Simulation summary

## triclinic Al3 H12 O12 V1 [P1]
hybrid DFT (HSE06) results
calculated smallest valence-to-conduction band separation at the same k-point: 3.48 eV

## orthorhombic F5 Th1 Tl1 [Amm2]
hybrid DFT (HSE06) results
net magnetic moment μ: 0.0 μ_B/atom

## monoclinic Ag2 Nb1 Rb1 S4 [C2]
DFT (r2SCAN) results
formation enthalpy: -0.8 eV per atom

## cubic Bi1 Na2 Pt1 [F-43m]
DFT (r2SCAN) results
calculated band gap: 0.0 eV